DFT results

compound & system & method & remark & result \\
\hline
InGaZnO$_{4}$ in the amorphous state & O atom (bonded to 2 In and 1 Ga; 1.74 Å from the defect) at interstitial H (charge +1; as a hydroxyl; nearest metals In at 2.5 Å, Ga at 2.6 Å, Ga at 2.7 Å, Zn at 2.7 Å and In at 3.0 Å) & HSE06 on r2SCAN geometries & such values missed their lab check; a learned potential made the glass & NQCC C_Q for ¹⁷O 3.51 MHz \\
gallium zinc oxide (amorphous, 1 Ga per 2 Zn) & O atom (bonded to 1 Ga and 2 Zn at 1.80 to 1.93 Å), defect-free quenched configuration #2 & HSE06 on r2SCAN geometries & such values missed their lab check; a learned potential made the glass & NQCC C_Q for ¹⁷O 4.27 MHz \\
gallium zinc oxide (amorphous, 5 Ga per 1 Zn) & O atom (bonded to 3 Ga at 1.86 to 1.93 Å) (the highest in coupling of 3 such), defect-free quenched configuration #1 & LAK on r2SCAN geometries & such values missed their lab check; a learned potential made the glass & NQCC C_Q for ¹⁷O 6.16 MHz \\
amorphous In-Ga-Zn oxide (In:Ga:Zn = 2:2:1) & O atom (bonded to 1 In and 2 Ga; 3.44 Å from the defect) at interstitial H (charge -1; as a hydroxyl; nearest metals In at 2.6 Å, In at 2.8 Å, In at 2.9 Å, Ga at 3.0 Å and In at 3.1 Å) & r2SCAN & such values missed their lab check; a learned potential made the glass; the structure isn't a minimum in HSE06; metals trap two of the electrons, and in HSE06 such forms are almost never as stable as charge +1; includes a lasting rearrangement of the glass & NQCC C_Q for ¹⁷O 5.58 MHz; η$_{Q}$ 0.13 \\
indium gallium oxide (amorphous, 1 In per 1 Ga) & O atom (bonded to 1 In and 2 Ga; 3.67 Å from the defect) at interstitial H (charge -1; as a hydroxyl; nearest metals Ga at 2.3 Å, In at 2.5 Å, In at 2.8 Å, In at 3.1 Å and In at 3.4 Å) & LAK on r2SCAN geometries & such values missed their lab check; a learned potential made the glass; metals trap two of the electrons, and in HSE06 such forms are almost never as stable as charge +1; includes a lasting rearrangement of the glass & NQCC C_Q for ¹⁷O 5.92 MHz \\
amorphous 1:3:2 indium-gallium-zinc oxide & O atom (bonded to 1 In, 1 Ga and 1 Zn; 3.19 Å from the defect) at an O vacancy (charge 0; the missing O was bonded to 2 Ga and 1 Zn; nearest metals Ga at 1.5 Å, Ga at 1.8 Å, Zn at 2.7 Å, Ga at 3.4 Å and Zn at 3.5 Å) & LAK on r2SCAN geometries & such values missed their lab check; a learned potential made the glass & NQCC C_Q for ¹⁷O 3.71 MHz \\
amorphous In-Ga-Zn oxide (In:Ga:Zn = 4:2:3) & O atom (bonded to 1 In and 2 Ga; 3.76 Å from the defect) at interstitial H (charge -1; as H on metal; nearest metals Zn at 1.8 Å, In at 1.9 Å, Zn at 3.0 Å, Zn at 3.1 Å and In at 3.2 Å) & LAK on r2SCAN geometries & such values missed their lab check; a learned potential made the glass; usually not the lowest form at this charge & NQCC C_Q for ¹⁷O 5.05 MHz \\
amorphous 3:1:2 indium-gallium-zinc oxide & O atom (bonded to 1 In, 1 Ga and 1 Zn at 1.82 to 2.08 Å), defect-free quenched configuration #5 & r2SCAN with semicore states & such values missed their lab check; a learned potential made the glass & NQCC C_Q for ¹⁷O 5.61 MHz \\
indium gallium oxide (amorphous, 3 In per 1 Ga) & O atom (bonded to 4 In; 3.79 Å from the defect) at an O vacancy holding one H (charge +1; as H on metal; the missing O was bonded to 3 In and 1 Ga; nearest metals In at 2.1 Å, In at 2.4 Å, In at 2.5 Å, Ga at 3.2 Å and Ga at 3.4 Å) & LAK on r2SCAN geometries & such values missed their lab check; a learned potential made the glass; includes a lasting rearrangement of the glass & NQCC C_Q for ¹⁷O -2.61 MHz \\
indium zinc oxide (amorphous, 5 In per 1 Zn) & O atom (bonded to 3 In and 1 Zn; 2.82 Å from the defect) at an O vacancy holding one H (charge +1; as H on metal; the missing O was bonded to 4 In; nearest metals In at 2.2 Å, In at 2.3 Å, In at 2.5 Å, In at 2.7 Å and Zn at 2.9 Å) & LAK on r2SCAN geometries & such values missed their lab check; a learned potential made the glass; the sign means little, as η is near 1 & NQCC C_Q for ¹⁷O -1.80 MHz \\
amorphous 2:1:1 indium-gallium-zinc oxide & O atom (bonded to 2 In and 1 Ga; 3.41 Å from the defect) at an O vacancy (charge +2; the missing O was bonded to 2 In, 1 Ga and 1 Zn; nearest metals In at 2.1 Å, Zn at 2.4 Å, Ga at 2.4 Å, In at 2.7 Å and In at 3.5 Å) & r2SCAN & such values missed their lab check; a learned potential made the glass; the structure isn't a minimum in HSE06 & NQCC C_Q for ¹⁷O 5.19 MHz; η$_{Q}$ 0.30 \\
Ga$_{2}$O$_{3}$ in the amorphous state & O atom (bonded to 3 Ga; 2.68 Å from the defect) at interstitial H (charge +1; as a hydroxyl; nearest metals Ga at 2.4 Å, Ga at 2.5 Å, Ga at 2.7 Å, Ga at 3.1 Å and Ga at 3.3 Å) & LAK on r2SCAN geometries & such values missed their lab check; a learned potential made the glass; includes a lasting rearrangement of the glass & NQCC C_Q for ¹⁷O 5.59 MHz \\
amorphous 5:1:6 indium-gallium-zinc oxide & O atom (bonded to 1 In and 3 Zn; 2.60 Å from the defect) at an O vacancy holding one H (charge +1; as H on metal; the missing O was bonded to 1 In and 3 Zn; nearest metals Zn at 1.8 Å, In at 2.1 Å, Zn at 2.4 Å, Zn at 2.4 Å and In at 3.6 Å) & LAK on r2SCAN geometries & such values missed their lab check; a learned potential made the glass & NQCC C_Q for ¹⁷O 3.72 MHz \\
amorphous 3:1:1 indium-gallium-zinc oxide & O atom (bonded to 1 In and 2 Ga; 3.60 Å from the defect) at interstitial H (charge -1; as a hydroxyl; nearest metals In at 2.7 Å, In at 2.7 Å, In at 3.0 Å, In at 3.3 Å and In at 3.5 Å) & LAK on r2SCAN geometries & such values missed their lab check; a learned potential made the glass; it may ionize in a larger cell; metals trap two of the electrons, and in HSE06 such forms are almost never as stable as charge +1 & NQCC C_Q for ¹⁷O 4.25 MHz \\
amorphous 5:1:3 indium-gallium-zinc oxide & O atom (bonded to 4 In at 2.16 to 2.30 Å), defect-free quenched configuration #2 & r2SCAN with semicore states & such values missed their lab check; a learned potential made the glass; the sign means little, as η is near 1 & NQCC C_Q for ¹⁷O -1.59 MHz \\
amorphous 1:2:1 indium-gallium-zinc oxide & O atom (bonded to 3 Ga; 3.26 Å from the defect) at interstitial H (charge -1; as H on metal; nearest metals Zn at 1.6 Å, In at 2.2 Å, Ga at 2.2 Å, Ga at 3.3 Å and Zn at 3.6 Å) & HSE06 on r2SCAN geometries & such values missed their lab check; a learned potential made the glass; usually not the lowest form at this charge; includes a lasting rearrangement of the glass & NQCC C_Q for ¹⁷O 4.52 MHz \\
amorphous 10:1:1 indium-gallium-zinc oxide & O atom (bonded to 2 In and 2 Zn; 3.38 Å from the defect) at an O vacancy (charge 0; the missing O was bonded to 2 In and 1 Zn; nearest metals In at 1.7 Å, In at 1.9 Å, Zn at 2.1 Å, In at 3.4 Å and In at 3.5 Å) & r2SCAN & such values missed their lab check; a learned potential made the glass; it may ionize in a larger cell & NQCC C_Q for ¹⁷O 1.36 MHz; η$_{Q}$ 0.35 \\
gallium zinc oxide (amorphous, 2 Ga per 1 Zn) & O atom (bonded to 2 Ga and 1 Zn; 3.40 Å from the defect) at an O vacancy holding two H (charge 0; as two H on metals; the missing O was bonded to 3 Ga; nearest metals Ga at 1.9 Å, Ga at 2.0 Å, Ga at 2.4 Å, Ga at 3.3 Å and Ga at 3.4 Å) & HSE06 on r2SCAN geometries & such values missed their lab check; a learned potential made the glass & NQCC C_Q for ¹⁷O 6.57 MHz \\
amorphous 1:1:2 indium-gallium-zinc oxide & O atom (bonded to 2 In and 2 Zn at 1.94 to 2.24 Å), defect-free quenched configuration #5 & LAK on r2SCAN geometries & such values missed their lab check; a learned potential made the glass & NQCC C_Q for ¹⁷O 2.84 MHz \\
gallium zinc oxide (amorphous, 1 Ga per 5 Zn) & O atom (bonded to 4 Zn at 1.90 to 2.02 Å), defect-free quenched configuration #1 & r2SCAN & such values missed their lab check; a learned potential made the glass & NQCC C_Q for ¹⁷O 1.59 MHz; η$_{Q}$ 0.83 \\
indium zinc oxide (amorphous, 2 In per 1 Zn) & O atom (bonded to 2 In and 2 Zn; 3.92 Å from the defect) at an O vacancy (charge 0; the missing O was bonded to 2 In and 2 Zn; nearest metals In at 1.7 Å, Zn at 2.2 Å, In at 2.4 Å, Zn at 2.6 Å and Zn at 3.3 Å) & LAK on r2SCAN geometries & such values missed their lab check; a learned potential made the glass & NQCC C_Q for ¹⁷O 2.02 MHz \\
amorphous In-Zn oxide (In:Zn = 1:3) & O atom (bonded to 1 In and 3 Zn; 3.76 Å from the defect) at an O vacancy (charge +2; the missing O was bonded to 3 In and 1 Zn; nearest metals In at 2.0 Å, In at 2.2 Å, In at 2.6 Å, Zn at 2.8 Å and Zn at 2.9 Å) & LAK on r2SCAN geometries & such values missed their lab check; a learned potential made the glass; includes a lasting rearrangement of the glass & NQCC C_Q for ¹⁷O -2.70 MHz \\
amorphous In-Ga oxide (In:Ga = 1:5) & O atom (bonded to 2 In and 2 Ga; 3.94 Å from the defect) at interstitial H (charge +1; as a hydroxyl; nearest metals In at 2.4 Å, Ga at 2.5 Å, In at 2.6 Å, Ga at 3.0 Å and Ga at 3.4 Å) & r2SCAN & such values missed their lab check; a learned potential made the glass & NQCC C_Q for ¹⁷O -1.66 MHz; η$_{Q}$ 0.55 \\
In$_{2}$O$_{3}$ in the amorphous state & O atom (bonded to 4 In at 2.06 to 2.52 Å), defect-free quenched configuration #4 & LAK on r2SCAN geometries & such values missed their lab check; a learned potential made the glass; the sign means little, as η is near 1 & NQCC C_Q for ¹⁷O 3.14 MHz \\